First-principles data

Formula, System, Method, Remark, "Formation energy at the Fermi energy of the electrode, using the O2 molecule as the chemical potential reference [eV]", "Energy to scavenge this O into the electrode by exchange with an inner N, which moves towards or into the interface (ΔE < 0 favourable) [eV]", "Oxygen scavenging energy of this site, with the O filling an existing N vacancy of the electrode (negative = favorable) [eV]", Relocation energy of oxygen from this site to the nearest interface (negative if favorable) [eV]
V_O in TiN(001)/m-HfO2(010)/TiN(001) with 7.5 additional O/nm², "in monoclinic HfO2, 10.0 Å from the outermost electrode layer at interface 1, site with 3 Hf nearest neighbours, areal density 9.4×10¹³ cm⁻²", HSE, one site in one model; not checked against measurements, 6.09, 5.51, 1.34, 3.82